Simulation summary

Task: estimate the r2SCAN, from the Fermi surface result for CaLa2PtGe2 (P2_1/m).
Answer: average plasma frequency 1.10 eV

Q: What does r2SCAN, from the Fermi surface give for La2CuGaSi (Cmcm)?
A: The average plasma frequency is 1.91 eV.